The point defect Mn$_{Ga}$ in AgHg$_2$GaS$_4$ [I$\bar{4}$2m] was studied in DD-RSH-CAM, where its (0/+1) CTL above the VBM equals 0.11 eV, its (0/+1) CTL below the CBM equals 1.42 eV, its (-1/0) CTL above the VBM equals 0.33 eV and its (-1/0) CTL below the CBM equals 1.19 eV.